First-principles data

Task: estimate the r2SCAN+rVV10 result for Sc,H-codoped monoclinic ZrO2 (P21/c) with Sc on 3.12% of cation sites and H on 1.56% of anion sites (cell and ions relaxed to zero stress, single Zr31ScO63H SQS cell).
Answer: mean Born dynamical charge of Sc 3.93 e, mean Born dynamical charge of Zr 5.28 e, mean Born dynamical charge of O -2.65 e and mean Born dynamical charge of H -0.91 e